With DFT (r2SCAN), we obtain for B2 Lu1 O6 Sc1 [P2<sub>1</sub>/c] a magnetic moment of 0.00 Bohr magnetons per atom.
Calculations on Ag3 K1 S2 [P-3m1] with r2SCAN+rVV10 yield a magnetic moment of 0.00 Bohr magnetons per atom.
Calculations on PtB [P4/nmm] with DFT (r2SCAN) yield a magnetic moment of 0.00 Bohr magnetons per atom.
With DFT (r2SCAN), we obtain for Pd20 Si6 Y3 [Fm-3m] a magnetic moment of 0.00 Bohr magnetons per atom.
With DFT (r2SCAN), we obtain for CsCl-type YAl a magnetic moment of 0.00 Bohr magnetons per atom.
With DFT (r2SCAN), we obtain for garnet-type Ca<sub>3</sub>Zn<sub>3</sub>Te<sub>2</sub>O<sub>12</sub> a magnetic moment of 0.00 Bohr magnetons per atom.
With DFT (r2SCAN), we obtain for Be3 O18 Si6 Y2 [P6/mcc] a magnetic moment of 0.00 Bohr magnetons per atom.
With DFT (r2SCAN), we obtain for As1 La1 Rh1 [I4<sub>1</sub>md] a magnetic moment of 0.00 Bohr magnetons per atom.
Calculations on Eu1 N2 Ta1 [R-3m] with DFT (r2SCAN) (remark: the magnetic order is undecided) yield a magnetic moment of 0.00 Bohr magnetons per atom.
Calculations on TlV3O8 [Pc] with DFT (r2SCAN) yield a magnetic moment of 0.00 Bohr magnetons per atom.
Calculations on Tc1 Zn1 Zr1 [Cmcm] with DFT-PBE yield a magnetic moment of 0.00 Bohr magnetons per atom.
Calculations on As1 Be1 Li1 [Pnma] with HSE06+D3 yield a magnetic moment of 0.00 Bohr magnetons per atom.
With DFT (r2SCAN), we obtain for Ge1 Mg2 Ni3 [R-3m] a magnetic moment of 0.00 Bohr magnetons per atom.
With r2SCAN+rVV10, we obtain for Hg1 La2 Te1 [I4/mmm] a magnetic moment of 0.00 Bohr magnetons per atom.
With DFT (r2SCAN), we obtain for C15 YPt<sub>2</sub> a magnetic moment of 0.00 Bohr magnetons per atom.
Calculations on As1 Cs1 O2 [Ima2] with r2SCAN+rVV10 yield a magnetic moment of 0.00 Bohr magnetons per atom.